Ba6S5Te (C2/m), neutral S vacancy (site 3 of 3), 36-atom cell, from the pure elements by r2SCAN (remark: doubtful) → defect formation energy 5.02 eV
Ga3Al4P2As5 (R3m, no. 160), neutral interstitial Ga (Ga_i), 56-atom cell, from the pure elements by MACE-MPA-0 (machine-learned potential) → defect formation energy 2.18 eV
YFePd6 (P4/mmm), neutral Y vacancy, 32-atom cell, from the pure elements by r2SCAN+rVV10 → defect formation energy 5.22 eV
Mg2FeRh4Ge (magnesium iron rhodium germanide) (P4/mmm, no. 123), neutral Fe antisite on the Mg site (Fe_Mg) (site 2 of 2), 32-atom cell, from the pure elements by PBEsol → defect formation energy 1.07 eV
BaTa5O8 (barium tantalum oxide) (P4/m, no. 83), neutral O monovacancy (V_O) (site 2 of 2), 28-atom cell, from the pure elements by HSE06 (remark: doubtful: it includes the strain energy of another functional's geometry) → defect formation energy 5.87 eV
intermetallic Ti6PdSn (Pm-3, no. 200), neutral Ti monovacancy (V_Ti), 32-atom cell, from the pure elements by r2SCAN+D3(BJ)-ATM+SOC (remark: doubtful: it includes the strain energy of another functional's geometry) → defect formation energy 2.53 eV
PtAu15 (P-6m2), neutral Au vacancy (site 3 of 5), 32-atom cell, Au-rich by r2SCAN → defect formation energy 0.57 eV
intermetallic Hf2V3Rh (R-3m, no. 166), neutral vanadium antisite on the Rh site, 24-atom cell, from the pure elements by PBEsol → defect formation energy 1.77 eV
YIn3Te4 (R-3m), neutral In vacancy (site 1 of 2), 32-atom cell, from the pure elements by PBEsol → defect formation energy 0.79 eV
MgPb2SnTe4 (magnesium lead tin telluride) (P2/m, no. 10), neutral interstitial Mg (Mg_i), 32-atom cell, from the pure elements by TM (remark: doubtful: it includes the strain energy of another functional's geometry) → defect formation energy 0.77 eV
ZrAuGa (P3m1), neutral Ga vacancy, 54-atom cell, from the pure elements by PBEsol (remark: doubtful) → defect formation energy 2.80 eV
intermetallic Ta5NbRu6 (C2/m, no. 12), neutral Ru monovacancy (V_Ru) (next to 2 Nb, 5 Ru and 6 Ta), 24-atom cell, from the pure elements by PBEsol → defect formation energy 2.51 eV
InGa2AlAs4 (indium gallium aluminum arsenide) (I-4, no. 82), neutral In monovacancy (V_In), 40-atom cell, from the pure elements by r2SCAN → defect formation energy 4.05 eV
HfNb5C4 (P-1), neutral C vacancy (next to 1 Hf and 5 Nb), 30-atom cell, from the pure elements by r2SCAN+SOC (remark: doubtful: it includes the strain energy of another functional's geometry) → defect formation energy 2.84 eV
CaLa2SbN (P4/mmm, no. 123), neutral La antisite on the Ca site (La_Ca), 40-atom cell, from the pure elements by PBEsol → defect formation energy -0.23 eV
MnTi3C2As2 (P3m1, no. 156), neutral interstitial As (As_i), 32-atom cell, from the pure elements by AM05 (remark: doubtful: it includes the strain energy of another functional's geometry) → defect formation energy 5.52 eV
Rb2Na3Br5 (rubidium sodium bromide) (C2/m, no. 12), neutral Rb monovacancy (V_Rb), 30-atom cell, from the pure elements by PBEsol → defect formation energy 4.71 eV
Hf5Ta2C7 (hafnium tantalum carbide) (P-1, no. 2), neutral C monovacancy (V_C) (next to 5 Hf and 1 Ta), 28-atom cell, from the pure elements by r2SCAN → defect formation energy 1.63 eV
intermetallic Ru3CuAl6 (Amm2, no. 38), neutral Al monovacancy (V_Al) (site 3 of 6), 30-atom cell, from the pure elements by MACE-MPA-0 (machine-learned potential) → defect formation energy 2.21 eV
copper indium telluride (R3m, no. 160), neutral Te monovacancy (V_Te) (next to 3 Cu and 1 In), 28-atom cell, from the pure elements by PBEsol → defect formation energy 1.38 eV
intermetallic KTl (Cmce, no. 64), neutral interstitial O atom (O_i), 24-atom cell, Tl-rich by r2SCAN+D4 → defect formation energy -2.54 eV
Ti2Mo2S5Te3 (P3m1, no. 156), neutral S monovacancy (V_S) (site 3 of 5), 36-atom cell, from the pure elements by HSE06 (remark: doubtful: it includes the strain energy of another functional's geometry) → defect formation energy 0.94 eV
Ge3SiO8 (C2, no. 5), neutral interstitial O (O_i), 24-atom cell, from the pure elements by r2SCAN → defect formation energy 2.01 eV
Pb4S2SeTe (R-3m), neutral Pb-on-Te antisite, 32-atom cell, from the pure elements by LDA (remark: doubtful: it includes the strain energy of another functional's geometry) → defect formation energy 2.21 eV
Ba2AgAuSb2 (P-6m2), neutral Au vacancy, 24-atom cell, from the pure elements by rSCAN (remark: doubtful: it includes the strain energy of another functional's geometry) → defect formation energy 0.94 eV
Zr2O (zirconium oxide) (P312, no. 149), neutral Zr monovacancy (V_Zr) (site 1 of 2), 36-atom cell, Zr-rich by vdW-DF3-opt1 (remark: doubtful: it includes the strain energy of another functional's geometry) → defect formation energy 2.63 eV
intermetallic LaRuIn5 (P4/mmm, no. 123), neutral Ru monovacancy (V_Ru), 28-atom cell, from the pure elements by optB88-vdW (remark: doubtful: it includes the strain energy of another functional's geometry) → defect formation energy 0.45 eV
Y3Ir7Ni2 (C2/m), neutral Ir vacancy (7-fold site), 36-atom cell, from the pure elements by PET-OMat-S (machine-learned potential) → defect formation energy 2.02 eV
intermetallic BaPdSn (P213, no. 198), neutral Pd monovacancy (V_Pd), 24-atom cell, from the pure elements by PET-MAD-S 1.6 (machine-learned potential) → defect formation energy 1.21 eV
HfZr2TaSe8 (hafnium zirconium tantalum selenide) (C2/m, no. 12), neutral Se monovacancy (V_Se) (site 2 of 4), 24-atom cell, from the pure elements by HSE06+D3(BJ) (remark: doubtful: it includes the strain energy of another functional's geometry) → defect formation energy 4.21 eV
Ga2AlN2P (P63mc, no. 186), neutral N monovacancy (V_N) (next to 1 Al and 3 Ga), 36-atom cell, from the pure elements by r2SCAN+D4 → defect formation energy 4.18 eV
La4GaSb (lanthanum gallium antimonide) (C2/c, no. 15), neutral La antisite on the Sb site (La_Sb), 24-atom cell, from the pure elements by PBEsol → defect formation energy 3.16 eV